- Ni<sub>2</sub>Fe<sub>5</sub> (C2/m, monoclinic): r2SCAN meta-GGA mass per unit volume 8.18 g/cm3, energy relative to competing phases 40 meV atom⁻¹, cohesive energy 4.69 eV/atom, density of states at the Fermi energy 0.81 per eV per atom